DFT results

When FeIn2Si (space group #4) is calculated with r²SCAN, the ΔEf is -0.06 eV/atom.